With r2SCAN+rVV10, we obtain for C2H2CuN3 in P-1, #2 an average volume of copper atoms by Bader partitioning of 15.2 Å³, an average volume of carbon atoms by Bader partitioning of 7.8 Å³, an average volume of nitrogen atoms by Bader partitioning of 12.0 Å³ and an average volume of hydrogen atoms by Bader partitioning of 6.6 Å³.
Calculations on CrCu4Sn in F-43m, #216 with r²SCAN yield a total DOS at the Fermi energy calculated with SOC of 0.30 per eV per atom.
With r2SCAN+rVV10, we obtain for FrCuCm2S4 in Cmcm, #63 an energy above hull (E_hull) of 0.0 meV per atom, a density of 7.44 g/cm³, a net magnetic moment of 0.00 μB per formula unit and a ΔEf with SOC of -1.783 eV atom⁻¹.
Calculations on Ca4PtAu in C2/c with r²SCAN yield a maximum ρλ over the transport axes of 33.8 ×10⁻¹⁶ Ω m².
With r2SCAN+rVV10 shifted to the HSE06 gap, we obtain for KTlBr4 in Pnna, #52 a refractive index at 589 nm for light polarized along a of 2.04, a refractive index nb at 589 nm of 2.08 and a refractive index along the c axis at 589 nm of 2.07.
With r2SCAN+rVV10 shifted to the HSE06 gap, we obtain for HfP2S8 in C2/m a n(0) of 2.41, an ε_inf of 5.83, a n(589 nm) of 2.59, a Δn (long-wavelength limit) of 0.395, a Δn(589 nm) of 0.467 and an absorption threshold for vertical transitions at α = 1 μm⁻¹ of 2.56 eV.
With r2SCAN+rVV10, we obtain for Tl5PaS6 in C2/m, #12 an atomic volume of 26.6 Å3/atom.
Calculations on RbNaAgCl3 in P21/m with r2SCAN+rVV10 yield an n-type DOS effective mass of 0.61 m_e, an effective conduction band density of states (300 K) of 1.2e+19 per cm³, an energy of the next conduction band above the lowest one of 2.23 eV, a hole mass of 3.8 m_e, a hole density-of-states effective mass of 6.1 m_e and a hole effective density of states (Nv) at room temperature of 3.8e+20 per cm³.
Calculations on Y3Ga9Al2 in Immm with r²SCAN yield an atomic volume of 18.8 Å3/atom.
Calculations on Ti3AlB4 in Pmmm, #47 with r²SCAN yield a formation energy of -0.91 eV atom⁻¹.
With r²SCAN, we obtain for Ti2IrPt in Cmmm, #65 a maximum ρλ over the transport axes of 10.5 ×10⁻¹⁶ Ω m².
Calculations on SrCuSbSe3 in P21/m, #11 with r2SCAN+rVV10 yield an average QTAIM charge of Sr of 1.50 e, an average QTAIM charge of Cu of 0.30 e, an average QTAIM charge of Sb of 1.11 e and an average QTAIM charge of Se of -0.97 e.
With r2SCAN+U, we obtain for Cs2Ni(SO4)2·6H2O in P21/c, #14 a 44 component of the elastic stiffness tensor in Voigt notation of 8.9 GPa, a 55 component of the elastic stiffness tensor in Voigt notation of 14.6 GPa, a 66 component of the elastic stiffness tensor in Voigt notation of 5.5 GPa, a 15 component of the elastic stiffness tensor in Voigt notation of -6.3 GPa, a 25 component of the elastic stiffness tensor in Voigt notation of 0.8 GPa and a 35 component of the elastic stiffness tensor in Voigt notation of -3.5 GPa.
With r2SCAN+rVV10, we obtain for K2PtAs2 in Cmcm, #63 an electron effective mass of 0.69 m_e.
Calculations on Ba2AuAt in R-3m, #166 with r2SCAN+rVV10 yield a Drude plasma frequency of 1.20 eV, an rms band velocity at the Fermi level of 3.32 ×10⁵ m/s, a ρλ of 119 ×10⁻¹⁶ Ω m², a lowest plasma frequency ωp of 0.66 eV, a maximum Drude plasma frequency of 1.39 eV and a product of resistivity and electron mean free path along the most favourable axis of 89.9 ×10⁻¹⁶ Ω m².
With r2SCAN+rVV10, we obtain for NaPb2ICl4 in C2/m, #12 an energy offset between the first and second valence bands of 0.36 eV.
With r²SCAN, we obtain for Zr4RuN2 in Cmcm, #63 a σ_abs/V for a small spherical nanoparticle in water at λ = 400–700 nm of 16 μm²/μm³ and a σ_abs/V for a small spherical nanoparticle in water at λ = 700–1350 nm of 4.8 μm²/μm³.
Calculations on V3Zn in Cmmm with r²SCAN yield a ⟨ε2^inter⟩ (800–2500 nm) of 48.
With r²SCAN, we obtain for ScMg3Co8 in P3m1 a total magnetic moment per atom of 1.01 μ_B/atom.
Calculations on Tb3SiBr3 in I4132 with r2SCAN+rVV10 yield a formation energy of -1.62 eV atom⁻¹.
Calculations on Ra2NF in R-3m, #166 with r2SCAN+rVV10 yield an atomic volume of 24.8 Å3/atom.
Calculations on BaBr3 in P21/m with r2SCAN+rVV10 yield an EFG Vzz (Ba) of 4.72 ×10²¹ V/m², a η of the EFG at Ba of 0.03, a magnitude of the Ba quadrupole coupling constant of 27.0 MHz and a highest Ba NQR frequency of 13.5 MHz.
Calculations on La3InGe2 in Immm, #71 with r²SCAN yield a g(EF) of 0.71 per eV per atom.
With r²SCAN, we obtain for CoNi5 in P-6m2, #187 a σ_abs/V for a small spherical nanoparticle in water at λ = 400–700 nm of 13 μm²/μm³ and a σ_abs/V for a small spherical nanoparticle in water at λ = 700–1350 nm of 3.4 μm²/μm³.
With r²SCAN, we obtain for LaPd2ZnGa in I-4m2, #119 an atomic volume of 19.7 Å3/atom.
With r2SCAN+rVV10, we obtain for Cu2ScTe3 in P21/m a formation energy of -0.61 eV atom⁻¹.
Calculations on RbAgSnBr4 in P21/m, #11 with r2SCAN+rVV10 yield a number of electrons in occupied 4p states per Rb atom of 6.0, a rubidium 4p band centre (filled states only, valence band top at zero) of -10.09 eV, a number of electrons in occupied 4d states per Ag atom of 9.9, a silver 4d band centre (filled states only, valence band top at zero) of -2.29 eV, a number of electrons in occupied 5s states per Sn atom of 1.9 and a tin 5s band centre (filled states only, valence band top at zero) of -5.01 eV.
With r2SCAN+rVV10, we obtain for LiSnAsF6 in P3, #143 a minimum arsenic–fluorine bond distance d_min of 1.77 Å, a minimum lithium–fluorine bond distance d_min of 1.89 Å and a minimum tin–fluorine bond distance d_min of 2.08 Å.
Calculations on Bi7Ta3O18 in P1, #1 with r²SCAN yield a number of electrons in occupied 2p states per O atom of 5.0 and an oxygen 2p band centre (filled states only, valence band top at zero) of -2.77 eV.
Calculations on NaAlSiS4 in Cmcm, #63 with HSE yield a theoretical minimum direct band gap of 3.47 eV and a theoretical Eg (with SOC) of 3.45 eV.
Calculations on TlSrInCl6 in P-31c, #163 with r2SCAN+rVV10 yield an electron effective mass of 1.90 m_e.
Calculations on Ni3OF5 in P1, #1 with r2SCAN+U shifted to the HSE06 gap yield a n(589 nm) at 12° from the a axis of 1.71, an index of refraction at 35° to the b-axis for a wavelength of 589 nm of 1.71 and a refractive index (589 nm, 37° from c) of 1.76.